Calculated properties

Within r2SCAN, AgSr2LiO4 in #123 (+1.5% axial strain in the [001] direction) (remark: without LO-TO splitting) is found to have a highest zone-center phonon frequency of 587 cm⁻¹.
WV3Si2 in #42 was studied in PET-OMAD-S (machine-learned potential), where its bulk modulus equals 206 GPa.
Sc2CsRbSe4 in #187 (at the lattice parameters of RbCsSc2S4) was studied in r2SCAN, where its lowest optical phonon at the zone centre (negative if imaginary) equals 53.80 cm⁻¹, its mean electronic relative permittivity equals 6.256, its long-wavelength refractive index (mean over directions) equals 2.501 and its birefringence (extraordinary less ordinary index) equals -0.304.
Cd2ZnPt6Rh3 in #12 was studied in PBEsol, where its volume equals 14.9 Å³ per atom.